Computed values

[SevenNet-0 (machine-learned potential)] RuCo5Al6 intermetallic (space group Cmmm, No. 65): shear modulus (Hill average) = 66.76 GPa, Young's modulus (Hill average) = 179.7 GPa, Poisson's ratio (Hill average) = 0.346, longitudinal speed of sound in a polycrystal = 6.644 km/s, transverse speed of sound in a polycrystal = 3.223 km/s, elastic Debye temperature = 470.9 K
[DFT-PBEsol] Sc12FeAl3 intermetallic (space group P4/mmm, No. 123), Fe_Sc^× center (site 2 of 5), 32-atom cell (remark: doubtful): net spin moment of the cell = 3.814 μB
[DFT-r2SCAN] GaAl2C (gallium aluminum carbide) (space group P63/mmc, No. 194): lattice constant a = 3.052 Å, lattice constant c = 13.22 Å
[DFT-r2SCAN] Na6CoSe4 (sodium cobalt selenide) (space group P63mc, No. 186), V_Se^× center (7-fold site), 44-atom cell: largest shift of a host atom = 0.326 Å
[DFT-PBEsol] AcZn2VN4 (actinium zinc vanadium nitride) (space group I-42m, No. 121), neutral vanadium-on-Ac antisite defect, 32-atom cell: net spin moment of the cell = 2 μB, largest spin moment on one atom = 1.196 μB
[DFT-r2SCAN] Ni3Ag3Al2 intermetallic (space group Pmm2, No. 25): density of states within about 0.4 eV of the Fermi level = 0.549 states/eV per atom
[DFT-HSE06] MgCu2Zn4 intermetallic (space group I4/mmm, No. 139): density of states within about 0.4 eV of the Fermi level = 0.255 states/eV per atom
[DFT-HSE06] La2OSe2 (110) surface (space group Cmc21, No. 36), 4.0 Å film: calculated band gap = 2.54 eV